r²SCAN+rVV10 with HSE06 band edges run on ordered CdSe₀.₅S₀.₅ (P4̄m2), Nd substituting for Cd (remark: 4f levels left out) finished: trap level Et − Ev (0/1+) = 1.74 eV, trap depth Ec − Et (0/1+) = 0.02 eV